Formula, Case, Theory, Energy ħω_pl of the lowest plasma resonance (highest-conductivity or mean polarisation) [eV]
L12 Cu₃Al, "wavelength: 800, thickness: 10", "PBEsol, for the best-conducting or the mean polarisation", 17.97